monoclinic disodium carbonate was studied in hybrid DFT (HSE06), where its computed electronic band gap equals 5.80 eV.
Within DD-r2SCANH with spin-orbit coupling, Li2ZnCl4 (I-42m) is found to have a computed electronic band gap of 8.49 eV.
Within DD-r2SCANH with spin-orbit coupling, Mg2GaTe2I3 (P3m1) is found to have a computed electronic band gap of 1.62 eV.
CdN3O6Rb (R3) was studied in hybrid DFT (HSE06), where its computed electronic band gap equals 4.19 eV.
ScBeSiAs (P4/nmm) was studied in DFT (r2SCAN), where its computed electronic band gap equals 0.00 eV.
PtSSn (Pca21) was studied in G0W0 with spin-orbit coupling, where its computed electronic band gap equals 1.04 eV.
Mo2AsTeSe3 (P-3m1) was studied in hybrid DFT (HSE06), where its computed electronic band gap equals 0.91 eV.
Within hybrid DFT (HSE06), Ca6N2SeSi (Imm2) is found to have a computed electronic band gap of 1.06 eV.
Within hybrid DFT (HSE06), Al2BeS4 (I-4) is found to have a computed electronic band gap of 3.93 eV.
potassium metaphosphate (KPO3) (R3m) was studied in hybrid DFT (HSE06), where its computed electronic band gap equals 5.06 eV.
Within hybrid DFT (HSE06), CaGeN2 (I-42d) is found to have a computed electronic band gap of 4.06 eV.
FHgO2Se (P-1) was studied in DD-r2SCANH with spin-orbit coupling, where its computed electronic band gap equals 5.56 eV.
Within DFT (r2SCAN), thallium indium telluride (TlInTe2) (R-3m) is found to have a computed electronic band gap of 0.00 eV. In the lab, TlInTe2 (I4/mcm) shows a band gap of 0.86 eV (indirect).
LiNbO3-type zinc tin trioxide was studied in hybrid DFT (HSE06), where its computed electronic band gap equals 3.20 eV. When it is measured, the band gap is 3.4 eV.
CaGeSr (Pnma) was studied in hybrid DFT (HSE06), where its computed electronic band gap equals 0.85 eV.
Within DD-r2SCANH with spin-orbit coupling, Li2ThN2 (P-3) is found to have a computed electronic band gap of 3.53 eV.
Within GW (G0W0@r2SCAN), F7GeK3 (P4/mbm) (start: r²SCAN) is found to have a computed electronic band gap of 9.97 eV.
Within hybrid DFT (HSE06), TlAlTe2 (I-42d) is found to have a computed electronic band gap of 2.22 eV.
Within DFT (r2SCAN), BaCoH6Li (R3m) is found to have a computed electronic band gap of 2.44 eV.
Within hybrid DFT (HSE06), BiI3 (P-31m) is found to have a computed electronic band gap of 2.88 eV. Experiment gives BiI3 (rhombohedral, R-3) a band gap of 1.78 eV (indirect).
Within DFT (PBE), AlGaPt (F-43m) is found to have a computed electronic band gap of 0.00 eV.
AgCuI2 (P-4m2) was studied in hybrid DFT (HSE06), where its computed electronic band gap equals 2.42 eV.
B3O8SiY (P212121) was studied in DFT (r2SCAN), where its computed electronic band gap equals 6.05 eV.
Within DFT (r2SCAN), RbTaWN4 (Pc) is found to have a computed electronic band gap of 1.92 eV.